{"formula": "Cr5B3 (chromium boride)", "sg": "I4/mcm, No. 140", "case": "strained +1.12% in shear between [001] and [100]", "xc": "r2SCAN+rVV10", "density of states within about 0.4 eV of the Fermi level [states/eV per atom]": 0.747}
{"formula": "intermetallic Ti7Nb6", "sg": "R-3m, No. 166", "xc": "DFT-PBEsol", "density of states within about 0.4 eV of the Fermi level [states/eV per atom]": 1.565}
{"formula": "Ni4AgSe8", "sg": "F-43m", "xc": "DFT-r2SCAN", "density of states within about 0.4 eV of the Fermi level [states/eV per atom]": 0.555}
{"formula": "Sc8AsP3S4", "sg": "R-3m", "xc": "DFT (LDA)", "density of states within about 0.4 eV of the Fermi level [states/eV per atom]": 0.384}
{"formula": "InAg2SbSe4", "sg": "Cmme, No. 67", "xc": "DFT (LDA)", "density of states within about 0.4 eV of the Fermi level [states/eV per atom]": 0.256}
{"formula": "In4SbAs3Si4S4", "sg": "R3m, No. 160", "xc": "DFT-PBEsol", "density of states within about 0.4 eV of the Fermi level [states/eV per atom]": 0.064}
{"formula": "intermetallic Mo2W2PdPt7", "sg": "Pmm2, No. 25", "case": "under biaxial strain of +0.75% in the (001) plane", "xc": "DFT-r2SCAN", "density of states within about 0.4 eV of the Fermi level [states/eV per atom]": 0.546, "energy relative to the unstrained cell [meV/atom]": 3.010, "mean in-plane stress, positive in tension [GPa]": 4.260}
{"formula": "intermetallic Zn2Ni12CuAg", "sg": "Cmmm, No. 65", "case": "under biaxial strain of -2.25% in the (001) plane", "xc": "DFT-PBEsol", "density of states within about 0.4 eV of the Fermi level [states/eV per atom]": 1.321, "spin polarisation near the Fermi level [%]": -40.96, "largest spin moment on one atom [μB]": 0.465, "energy relative to the unstrained cell [meV/atom]": 11.54, "mean in-plane stress, positive in tension [GPa]": -7.534}